We ran DFT-PBEsol on WAl (Cmmm, #65) and found that its speed of sound (shear waves, polycrystal) is 2.691 km/s and its θ_D from elastic constants is 363.3 K.